With r²SCAN, we obtain for diamond (Fd-3m) with In on 1.56% of the C sites (2.8×10²¹ cm⁻³) (periodic array of neutral dopants, at the undoped r2SCAN lattice, no spin-orbit coupling) (remark: not checked against measurements; the valence band edge is ill-defined) a theoretical mean energy of the second-lowest minority-spin impurity band in the gap (above the valence band edge) of 1.00 eV, a theoretical bottom of the second-lowest minority-spin impurity band in the gap (above the valence band edge) of 0.84 eV, a theoretical top of the second-lowest minority-spin impurity band in the gap (above the valence band edge) of 1.29 eV, a filling of the second-lowest minority-spin impurity band in the gap of 52 %, a share on In of the second-lowest minority-spin impurity band in the gap of 26 % and a share on In's neighbors of the second-lowest minority-spin impurity band in the gap of 35 %.